{"formula": "CrF4", "sg": "P21/c, #14", "xc": "HSE06", "calculated least direct gap [eV]": 2.70}
{"formula": "C11H23Cl2NSi2Ti", "sg": "P-1, #2", "xc": "r²SCAN+rVV10", "electrons per atom (filled shells, Si 3p)": 1.6, "band centre from the valence band top (filled shells, Si 3p) [eV]": -4.01, "electrons per atom (filled shells, C 2p)": 3.3, "band centre from the valence band top (filled shells, C 2p) [eV]": -3.82, "electrons per atom (filled shells, Cl 3p)": 5.4, "band centre from the valence band top (filled shells, Cl 3p) [eV]": -2.45}
{"formula": "KTl2YBr6", "sg": "R3", "xc": "r²SCAN", "r2SCAN gap without the coupling [eV]": 4.37}
{"formula": "RbAuSe", "sg": "Cmcm, #63", "xc": "r²SCAN+rVV10", "distance to the next valence band [eV]": 0.98}
{"formula": "Ca5LaIn6", "sg": "Cmmm", "xc": "r²SCAN", "shear modulus [GPa]": 22.3, "Young's modulus [GPa]": 56.5, "Poisson ratio": 0.27, "density [g/cm³]": 4.94, "hydrostatic bulk modulus [GPa]": 40.3, "universal anisotropy index": 2.9}
{"formula": "CuAg7", "sg": "R-3m, #166", "xc": "r²SCAN", "mean Bader basin volume (Cu) [Å³]": 13.4, "mean Bader basin volume (Ag) [Å³]": 17.1}
{"formula": "Cs3Tl3CdBr8", "sg": "R-3m, #166", "xc": "r²SCAN+rVV10 shifted to the HSE06 gap", "onset of direct absorption at 1 per μm [eV]": 4.39, "calculated onset above band gap [eV]": 0.35, "onset of direct absorption at 10 per μm [eV]": 4.67, "direct absorption at 589 nm [per μm]": 0.00, "efficiency of an ideal solar cell 0.5 μm thick by direct absorption [%]": 0.0}
{"formula": "Ba2(CN2)BrCl", "sg": "Cm, #8", "xc": "HSE06", "calculated least direct gap [eV]": 5.33, "calculated band gap with spin-orbit coupling [eV]": 5.14}
{"formula": "SrScPt2Cu", "sg": "I-4m2, #119", "xc": "r²SCAN", "states at Fermi level with spin-orbit coupling [per eV per atom]": 0.45}
{"formula": "Y4InTe2", "sg": "Cmcm, #63", "xc": "r²SCAN+rVV10", "states at the Fermi level [per eV per atom]": 0.61}
{"formula": "Na2PdSe2", "sg": "Cmc21, #36", "xc": "r²SCAN", "mean Bader basin volume (Na) [Å³]": 9.9, "mean Bader basin volume (Pd) [Å³]": 23.3, "mean Bader basin volume (Se) [Å³]": 34.7}
{"formula": "MnTiTe4", "sg": "C2/m, #12", "xc": "r²SCAN+rVV10", "remark": "metallic, and in good metals electrons carry most of the heat", "bulk over shear modulus": 2.03, "longitudinal sound speed [km/s]": 2.96, "transverse sound speed [km/s]": 1.62, "mean sound speed [km/s]": 1.80, "Debye temperature [K]": 179, "minimum lattice thermal conductivity [W/(m K)]": 0.38}
{"formula": "Au9Ga2Bi", "sg": "P6/mmm, #191", "xc": "r²SCAN", "quadrupole coupling size (Bi) [MHz]": 40.1, "highest NQR line (Bi) [MHz]": 6.68}
{"formula": "BiSc(BO3)2", "sg": "R-3, #148", "xc": "r²SCAN shifted to the HSE06 gap + SOC", "refractive index at 589 nm (across c)": 2.10, "refractive index at 589 nm (along c)": 2.02}
{"formula": "Sr6Se5S", "sg": "C2/m, #12", "xc": "r²SCAN+rVV10", "elastic constant (C44) [GPa]": 40.3, "elastic constant (C55) [GPa]": 40.3, "elastic constant (C66) [GPa]": 31.9, "elastic constant (C15) [GPa]": -11.9, "elastic constant (C25) [GPa]": 11.9, "elastic constant (C35) [GPa]": 0.0}
{"formula": "Mn3O2F4", "sg": "C2/m", "xc": "r²SCAN+U", "net moment [μB/atom]": 0.0}
{"formula": "Ce4AmN5", "sg": "I4/mmm, #139", "xc": "r²SCAN", "reflectance (450 nm) [%]": 33, "reflectance (550 nm) [%]": 30, "reflectance (633 nm) [%]": 25, "reflectance (650 nm) [%]": 24}
{"formula": "Hg2SnGeAs4", "sg": "I-4", "xc": "r²SCAN+rVV10", "permittivity at 633 nm (ε1)": 7.2, "permittivity at 633 nm (ε2)": 13}
{"formula": "type IV KGdP4O12", "xc": "r²SCAN", "electrons per atom (filled shells, P 3p)": 1.1, "band centre from the valence band top (filled shells, P 3p) [eV]": -5.40, "electrons per atom (filled shells, O 2p)": 5.0, "band centre from the valence band top (filled shells, O 2p) [eV]": -2.63}
{"formula": "La2Ni4GaSb3", "sg": "P-4m2, #115", "xc": "HSE06", "calculated band gap [eV]": 0.0}
{"formula": "La8Bi3AsTe4", "sg": "R-3m, #166", "xc": "r²SCAN+rVV10", "unscreened plasma energy of free electrons [eV]": 3.24, "lowest plasmon [eV]": 1.21, "width of clear window above plasmon [eV]": 0.15, "sunlight absorbed by an opaque piece [%]": 63, "daylight through a 10 nm film [%]": 50, "width of hyperbolic range [eV]": 0.00}
{"formula": "AgInAs2Se6", "sg": "P-31c, #163", "xc": "r²SCAN+rVV10", "field gradient Vzz (As) [×10²¹ V/m²]": -0.60, "field gradient's asymmetry (As)": 0.00, "quadrupole coupling size (As) [MHz]": 4.50, "highest NQR line (As) [MHz]": 2.25, "field gradient Vzz (Se) [×10²¹ V/m²]": 45.8, "field gradient's asymmetry (Se)": 0.39}
{"formula": "K2Cu(SeO4)2", "sg": "P-1, #2", "xc": "r²SCAN+U", "net moment [μB/atom]": 0.1}
{"formula": "Pd6CuAg2", "sg": "C2/m, #12", "xc": "r²SCAN", "reflectance (450 nm) [%]": 57, "reflectance (550 nm) [%]": 62, "reflectance (633 nm) [%]": 65, "reflectance (650 nm) [%]": 66}
{"formula": "Ca2Pd3ZnAl4", "sg": "P-4m2", "xc": "r²SCAN", "width of hyperbolic range [eV]": 0.00, "mean interband ε2 from 800 to 2500 nm": 44}
{"formula": "MgPt9In2", "sg": "P4/mmm", "xc": "r²SCAN", "electrons per atom (filled shells, Pt 5d)": 9.0, "band centre from the Fermi level (filled shells, Pt 5d) [eV]": -3.18, "electrons per atom (filled shells, In 5s)": 1.2, "band centre from the Fermi level (filled shells, In 5s) [eV]": -6.35, "electrons per atom (filled shells, In 5p)": 2.1, "band centre from the Fermi level (filled shells, In 5p) [eV]": -4.74}
{"formula": "Fe2NbS3", "sg": "P21/m, #11", "xc": "r²SCAN+rVV10", "states at the Fermi level [per eV per atom]": 0.18}
{"formula": "YHfRh", "sg": "Imma, #74", "xc": "r²SCAN", "field gradient Vzz (Y) [×10²¹ V/m²]": 6.70, "field gradient's asymmetry (Y)": 0.28, "field gradient Vzz (Hf) [×10²¹ V/m²]": 23.9, "field gradient's asymmetry (Hf)": 0.82, "quadrupole coupling size (Hf) [MHz]": 1951, "highest NQR line (Hf) [MHz]": 388}
{"formula": "C8H16BrCoN4O5", "sg": "P21/m", "xc": "r²SCAN+rVV10", "distance to the next valence band [eV]": 0.27}
{"formula": "K2InNpO6", "sg": "Fm-3m", "xc": "r²SCAN shifted to the HSE06 gap + SOC", "refractive index at long wavelengths": 2.07, "electronic permittivity": 4.30, "refractive index at 589 nm": 2.17, "onset of direct absorption at 1 per μm [eV]": 2.63, "calculated onset above band gap [eV]": 0.12, "onset of direct absorption at 10 per μm [eV]": 3.85}
{"formula": "AcPdScTe3", "sg": "P21/m, #11", "xc": "r²SCAN+rVV10", "energy of formation [eV/atom]": -1.4}
{"formula": "CuAsBrCl6", "sg": "P1", "xc": "r²SCAN+rVV10", "nearest neighbours (As–Cl) [Å]": 2.17, "nearest neighbours (Cu–Cl) [Å]": 2.23, "nearest neighbours (Br–Cl) [Å]": 2.36}